Simulation summary

GaAs (F4̄3m), ordered alloy formed by replacing 1 out of every 8 As atoms with P, charge-neutral Ga₈As₇P cell with F4̄3m symmetry, under [111] uniaxial tensile stress, remaining stresses zero
functional: DFT-PBEsol
remark: not checked against measurements; earlier instabilities weren't tested
tensile σ_ideal (first true-stress peak): 13.1 GPa
ε_eng at peak tensile stress: 15.9 %
relative change in theoretical tensile strength σth vs. the pure host: 2.1 %